Calculated properties

The (110) facet of Cu2HgGeS2Te2 in Fmm2, No. 42 (5.8-Å-thick slab) was studied in DFT-LDA, where its ionization potential (IP) equals 5.7 eV.
Within PBEsol+D3, the (010) facet of anticotunnite Li2O (6.2-Å-thick slab) is found to have an ionization potential (IP) of 3.8 eV.
A (101) film of CdO (thickness ≈ 10 Å, Hg substituted for the outermost Cd) was studied in HLE17, where its ionization potential (IP) equals 7.3 eV.
Within HSE06 hybrid DFT, the (001) facet of orthorhombic GdMnO3 (10.6-Å-thick slab) (remark: not the ground state) is found to have an ionization potential (IP) of 4.5 eV.
Within r2SCAN meta-GGA, the (001) facet of BaMgO2 in Pnma, No. 62 (12.0-Å-thick slab) is found to have an ionization potential (IP) of 5.0 eV.
The (100) surface of CsTaSBr4 in C2 (5.6 Å film) was studied in SCAN+rVV10, where its ionization potential (IP) equals 6.9 eV.
The (110) surface of BaTiV2O8 in C2/m (14.1 Å film) was studied in GGA-PBEsol, where its ionization potential (IP) equals 5.0 eV.
Within EV93, the (101) facet of Tl2SeCl2Br4 in I4/m, No. 87 (17.4-Å-thick slab) is found to have an ionization potential (IP) of 6.2 eV.
A neutral selenium vacancy in a sheet of HgSe (32-site supercell) was studied in HSE03 (remark: doubtful), where its ionization potential (IP) equals 5.6 eV.
Within r2SCAN+rVV10+SOC, a sheet of HfSnPtS6 in P312, No. 149 (1-layer) is found to have an ionization potential (IP) of 6.8 eV.
Within DFT-LDA, the (010) facet of Cr2Ag2SbS6 in C2/m, No. 12 (16.1-Å-thick slab) is found to have an ionization potential (IP) of 5.3 eV.
Within r2SCAN meta-GGA, the (100) facet of Cd2OSe in Pnma, No. 62 (6.0-Å-thick slab) is found to have an ionization potential (IP) of 5.1 eV.
Within r2SCAN+rVV10, the (11-20) surface of Pb3Se2Te in P-3m1 (4.4 Å film) is found to have an ionization potential (IP) of 5.0 eV.
Within HSE03+SOC, the (110) surface of ScTaCo2Bi2 in Pmn21 (7.7 Å film) is found to have an ionization potential (IP) of 3.9 eV.
Within GGA-PBEsol, the (11-20) surface of Mg2STe in R3m (8.5 Å film) is found to have an ionization potential (IP) of 5.8 eV.
Within r2SCAN meta-GGA, the (11-20) facet of ilmenite-type NiTiO3 (7.5-Å-thick slab) (remark: not the ground state) is found to have an ionization potential (IP) of 6.5 eV.
The (100) facet of Y2Sc2AlN5 in C2/m, No. 12 (14.1-Å-thick slab) was studied in HISS, where its ionization potential (IP) equals 3.0 eV.
The (001) facet of rock-salt SrPo (10.1-Å-thick slab) was studied in HISS+SOC, where its ionization potential (IP) equals 4.2 eV.
A sheet of 2H-CdI2 (number of layers: 3) was studied in PBE0@PBE, where its ionization potential (IP) equals 7.3 eV.
A sheet of HfZrSe2Te2 in Pm (2 layers) was studied in MVS, where its ionization potential (IP) equals 5.4 eV.
A sheet of Hf4ZrS8Te2 in C2/m, No. 12 (1-layer) was studied in vdW-DF2, where its ionization potential (IP) equals 5.2 eV.
Within GGA-PBEsol, the (010) facet of InAlN2 in Pna2_1, No. 33 (13.3-Å-thick slab) is found to have an ionization potential (IP) of 5.6 eV.
Within r2SCAN meta-GGA, the (001) facet of K4InBr5 in I4/m, No. 87 (9.8-Å-thick slab) is found to have an ionization potential (IP) of 5.1 eV.
A neutral tin vacancy (next to 6 S) in a sheet of Sn2PtS5Se (27-site supercell) was studied in DFT-LDA (remark: doubtful), where its ionization potential (IP) equals 5.5 eV.
Within DFT-LDA, the (010) facet of In4GaAs4Sb in Cm, No. 8 (8.6-Å-thick slab) is found to have an ionization potential (IP) of 5.0 eV.
Within HSEsol, a sheet of ScInS3 in P21/m (1 layer) is found to have an ionization potential (IP) of 7.1 eV.
Within DFT-LDA, the (010) facet of Ca2PbSnO6 in P2_1/c, No. 14 (11.6-Å-thick slab) is found to have an ionization potential (IP) of 6.5 eV.
A sheet of PtS2Cl2 in C2/m, No. 12 (number of layers: 4) was studied in HISS, where its ionization potential (IP) equals 7.8 eV.
Within optB88-vdW, a (110) film of TiNiGe (with a thickness of about 8 Å, orientation given in the ordered crystal's own axes) is found to have an ionization potential (IP) of 4.0 eV.
Within GGA-PBEsol, the (001) surface of CoPTe in P213 (8.6 Å film) is found to have an ionization potential (IP) of 4.8 eV.
A (001) film of ZrS2 (thickness ≈ 13 Å, O substituted for the outermost S) was studied in r2SCAN meta-GGA, where its ionization potential (IP) equals 5.5 eV.
The (11-20) facet of YInSe2 in R3m, No. 160 (6.1-Å-thick slab) was studied in HISS, where its ionization potential (IP) equals 4.8 eV.